Calculated properties

r2SCAN+rVV10 run on clean Cu(111), reaction [C2H5O]* + HfCl4 → Cl* + [C2H5O]HfCl3 at a full inhibitor layer of ethanol (bound by EtOH → C2H5O* + ½ H2; 4.7 per nm²), in-plane cell area 1.48 nm² finished: Bader atomic charge of the Cu atom taking part in the reaction, at the transition state = 0.12 e, Bader atomic charge of the O atom taking part in the reaction, at the transition state = -1.20 e, Bader atomic charge of the Hf atom taking part in the reaction, at the transition state = 2.47 e, Bader atomic charge of the Cl atom taking part in the reaction, at the transition state = -0.63 e